DFT (r2SCAN) predicts that La1 Li1 Tl1 (P-62m) (species: CH4) has an energy liberated on incorporation of CH4 of 2.85 eV per molecule and a first-step CH4 uptake by mass of 0.70 %.